Lu₃AlO₆ [Cmc2₁, No. 36], (100)-plane biaxial strain: +3.6%, cell clamped out of plane / HSE / theoretical smallest direct gap: 5.638 eV / energy relative to the unstrained cell: 35.11 meV/atom / mean in-plane stress, positive in tension: 11.49 GPa
Mn₂CoPt₂Pd₃ [Amm2, No. 38], under 20 GPa pressure / PBEsol+DMFT / largest lasting moment of a d shell in the paramagnet: 3.667 μB / largest instantaneous moment of a d shell: 3.812 μB